Calculated properties

optB88-vdW gives C8H6N2O2Te4 [P-1] a mean density of states in a window of roughly ±0.4 eV centred on E_F of 0.097 states/eV per atom.
SOGGA11 gives paramontroseite VO2 [Pnma] (-2.4% biaxial strain in the (010) plane) a mean density of states in a window of roughly ±0.4 eV centred on E_F of 0.583 states/eV per atom, a degree of spin polarisation around E_F of 76.42 % and a largest single-site spin moment (m_max) of 0.978 Bohr magnetons.